First-principles data

With r²SCAN, we obtain for In4Al2AsPSb4 in C2, monoclinic (3 GPa) a lowest zone-center optical phonon frequency (negative if imaginary) of 36.48 1/cm. Calculations on TiCuGeSi in P4/nmm, tetragonal with PBEsol yield a lowest zone-center optical phonon frequency (negative if imaginary) of 101.5 1/cm, a ρph(300 K) in the ab plane of 20.99 μΩ cm, a ρc (phonon-limited, 300 K) of 30.32 μΩ cm, an electron-phonon coupling constant λ of 0.379 and an electronic mean free path at T = 300 K of 6.421 nm. Calculations on WFe2Ni in P4/mmm, tetragonal (7.5 GPa) with PET-OMat-S (machine-learned potential) yield a lowest zone-center optical phonon frequency (negative if imaginary) of 158.3 1/cm. Calculations on Ca4AuCu in I422, tetragonal (biaxial ε∥ = +2%, (001) plane) with PBEsol yield a lowest zone-center optical phonon frequency (negative if imaginary) of -50.26 1/cm.